Simulation summary

We ran DFT-PBEsol on the (010) surface plane of Li2HfO3 (space group C2/c) (4.5 Å film) and found that its surface energy γ is 2.93 J m⁻². When a 2D sheet of SrBiTe2F is calculated with DFT-r2SCAN (remark: doubtful: the k-mesh, or the interpolation on it, may be too coarse), the electron affinity (EA) is 4.47 eV. When the V(Ni)^{×} defect (site 1 of 2) in CoNi3Si8 (space group P4/mmm) (48-atom cell, from the pure elements) is calculated with DFT (LDA), the formation energy E_f is 2.67 eV. We ran DFT-r2SCAN on a sheet of Ga2SeS and found that its maximum phonon frequency at Γ (simulation cell) is 339.7 cm^-1. We ran DFT-PBE on AgCd2CCl (space group Pm) and found that its theoretical largest spacing between adjacent energy levels near the Fermi level is 0.973 eV and its theoretical HOMO-LUMO energy gap ΔEHL is 0.973 eV. When In3GaP2Sb2 (space group Fmm2) is calculated with PET-MAD-S 1.6 (machine-learned potential), the bulk modulus B0 is 54 GPa. When the (10-10) surface plane of wurtzite AlN (space group P6_3mc) (13.5 Å film) is calculated with PET-OMat-S (machine-learned potential), the surface energy γ is 2.17 J m⁻². When a (100) film of MgSiO3 (about 10 Å thick (on the ordered crystal's own axes)) is calculated with HSE06@PBE, the theoretical minimum vertical band gap is 5.031 eV. When the (11-20) surface of TaNbCN (space group R3m) (4.7 Å film) is calculated with DFT-PBEsol, the surface energy γ is 3.11 J m⁻². When ZrSn3C4 (space group P-43m) is calculated with WC (remark: doubtful: it includes the strain energy of another functional's geometry), the ΔH_mix relative to ZrC (F-43m) and SnC (F-43m) is 72.9 meV atom⁻¹. When a neutral Mn vacancy in Ba2MnO3 (space group C2/c) (24-atom cell) is calculated with DFT-PBE (remark: not the ground state), the M_tot per cell is 13 μ_B and the highest spin magnetic moment among all atomic sites is 3.486 μ_B. We ran DFT-PBEsol on the (11-20) surface plane of CuCrS2 (space group R3m) (6.9 Å film) and found that its WF is 4.88 eV. When the (11-20) surface plane of NaYS2 (space group R-3m) (6.0 Å film) is calculated with optB88-vdW, the ionization potential is 4.75 eV. When the (11-20) surface of Zn2SSe (space group P3m1) (3.9 Å film) is calculated with DFT-PBEsol, the electron affinity (EA) is 3.20 eV. We ran DFT-r2SCAN on NbV2As (space group Ama2) and found that its heat of formation is -0.43 eV per atom. When a sheet of SnO (space group Pmn21) (1 layer) is calculated with PBEsol+D3, the ionization potential is 5.36 eV. As measured, SnO (P4/nmm) has an ionisation energy of 4.65 eV (film, p-type, measured in air, photoelectron spectroscopy in air).